fcc nickel, migration of the Ti$_\text{Ni}$–V$_\text{Ni}$ pair, path: the lowest for long-range travel
functional: RPBE
remark: this method missed its lab check
migration volume (positive if pressure raises the barrier): 2.1 Å³
slope of the migration barrier with tensile biaxial strain in the (111) plane (minimum over orientations): -40 meV/%
slope of the migration barrier with tensile biaxial strain in the (111) plane (maximum over orientations): -26 meV/%
slope of the migration barrier with tensile strain under uniaxial stress along [100] (minimum over orientations): -81 meV/%
slope of the migration barrier with tensile strain under uniaxial stress along [100] (maximum over orientations): 45 meV/%

zinc-blende GaAs (space group F-43m), V migration by the interstitial mechanism, path: the lowest for long-range travel, charge +2
functional: HSE06
remark: the same calculation in r2SCAN missed its lab check
migration volume (positive if pressure raises the barrier): 10.6 Å³
slope of the migration barrier with tensile biaxial strain in the (001) plane (minimum over orientations): -57 meV/%
slope of the migration barrier with tensile biaxial strain in the (001) plane (maximum over orientations): -49 meV/%
slope of the migration barrier with tensile strain under uniaxial stress along [110] (minimum over orientations): -44 meV/%
slope of the migration barrier with tensile strain under uniaxial stress along [110] (maximum over orientations): -5 meV/%

rhombohedral lanthanum aluminate (space group R$\bar{3}$c), diffusion of interstitial arsenic, path: the lowest for long-range travel, charge +3
functional: r²SCAN
remark: rough, as the host's stress is far from linear; an unconfirmed saddle; not checked against measurements
migration volume (positive if pressure raises the barrier): -0.3 Å³
slope of the migration barrier with tensile biaxial strain in the (001) plane: 6 meV/%
slope of the migration barrier with tensile strain under uniaxial stress along [100] (minimum over orientations): -72 meV/%
slope of the migration barrier with tensile strain under uniaxial stress along [100] (maximum over orientations): 138 meV/%

zinc blende gallium phosphide (space group F$\bar{4}$3m), migration of the Zn$_\text{Ga}$–V$_\text{Ga}$ pair, path: the lowest for long-range travel, charge -4
functional: GGA-PBEsol
remark: the pair may not be bound; a rival form or path lies close; not checked against measurements
migration volume (positive if pressure raises the barrier): 0.9 Å³
slope of the migration barrier with tensile biaxial strain in the (001) plane (minimum over orientations): -48 meV/%
slope of the migration barrier with tensile biaxial strain in the (001) plane (maximum over orientations): 80 meV/%
slope of the migration barrier with tensile strain under uniaxial stress along [110] (minimum over orientations): -27 meV/%
slope of the migration barrier with tensile strain under uniaxial stress along [110] (maximum over orientations): 54 meV/%

quartz-type germanium dioxide, diffusion of interstitial sulfur, path: the lowest for long-range travel along one line, charge 0
functional: GGA-PBEsol
remark: a rival form or path lies close; not checked against measurements
migration volume (positive if pressure raises the barrier): -4.8 Å³
slope of the migration barrier with tensile biaxial strain in the (001) plane: 65 meV/%
slope of the migration barrier with tensile strain under uniaxial stress along [100] (minimum over orientations): 15 meV/%
slope of the migration barrier with tensile strain under uniaxial stress along [100] (maximum over orientations): 25 meV/%

bcc niobium, diffusion of interstitial helium, path: the lowest for long-range travel
functional: GGA-PBEsol
remark: an unconfirmed saddle; this method missed its lab check
migration volume (positive if pressure raises the barrier): 0.4 Å³

tetragonal rutile tin dioxide, migration of the Ge$_\text{Sn}$–V$_\text{Sn}$ pair, path: the lowest for long-range travel, charge -4
functional: r²SCAN
remark: depends on the cell's size; a rival form or path lies close; not checked against measurements
migration volume (positive if pressure raises the barrier): 11.0 Å³
slope of the migration barrier with tensile biaxial strain in the (001) plane: -234 meV/%
slope of the migration barrier with tensile strain under uniaxial stress along [100] (minimum over orientations): -58 meV/%
slope of the migration barrier with tensile strain under uniaxial stress along [100] (maximum over orientations): -36 meV/%

fluorite calcium fluoride, migration of the Ti$_\text{Ca}$–V$_\text{Ca}$ pair, path: the lowest for long-range travel, charge 0
functional: GGA-PBEsol
remark: a rival form or path lies close; not checked against measurements
migration volume (positive if pressure raises the barrier): 7.9 Å³
slope of the migration barrier with tensile biaxial strain in the (001) plane (minimum over orientations): -100 meV/%
slope of the migration barrier with tensile biaxial strain in the (001) plane (maximum over orientations): 4 meV/%
slope of the migration barrier with tensile strain under uniaxial stress along [110] (minimum over orientations): -77 meV/%
slope of the migration barrier with tensile strain under uniaxial stress along [110] (maximum over orientations): 80 meV/%

wurtzite ZnO (space group P63mc), Pd migration by the interstitial mechanism, path: the lowest for long-range travel within one plane, charge +1
functional: HSE06
remark: a rival form or path lies close; not checked against measurements
migration volume (positive if pressure raises the barrier): 0.4 Å³

cubic yttrium oxide, migration of the Ga$_\text{Y}$–V$_\text{Y}$ pair, path: the lowest for long-range travel, charge -3
functional: GGA-PBEsol
remark: a rival form or path lies close; not checked against measurements
migration volume (positive if pressure raises the barrier): 9.4 Å³
slope of the migration barrier with tensile biaxial strain in the (001) plane (minimum over orientations): -157 meV/%
slope of the migration barrier with tensile biaxial strain in the (001) plane (maximum over orientations): 45 meV/%
slope of the migration barrier with tensile strain under uniaxial stress along [110] (minimum over orientations): -80 meV/%
slope of the migration barrier with tensile strain under uniaxial stress along [110] (maximum over orientations): 116 meV/%